crystal	space group	theory	result
Ca3AuSn3Bi2	P-62m	r2SCAN+rVV10	Au 5d orbital occupancy per atom 9.6; gold 5d band centre (filled states only, Fermi level at zero) -5.25 eV; Sn 5s orbital occupancy per atom 1.7; tin 5s band centre (filled states only, Fermi level at zero) -7.03 eV; Sn 5p orbital occupancy per atom 3.0; tin 5p band centre (filled states only, Fermi level at zero) -2.93 eV
ordered NaSn$_{0.5}$Ge$_{0.5}$Br$_{3}$	R3	r2SCAN+rVV10	ab-plane effective electron mass 0.98 m0; electron effective mass along the c axis 0.75 m0